Simulation summary

1. monoclinic LuTaO4 (P2/c, #13): HSE06@PBE calculated widest gap near the Fermi level 6.319 eV, calculated gap between filled and empty levels 6.319 eV
2. epsilon-InSe, atomically thin sheet, 2 layers: PBE+D3(BJ) mean distance to the nearest neighbour 2.661 Å, height between the outermost atoms 13.70 Å, mean spacing of the layers 8.323 Å